Computed values

V4ON3 (Pm-3m) was studied in PET-MAD-S 1.6 (machine-learned potential), where its cell volume per atom equals 9 Å³/atom.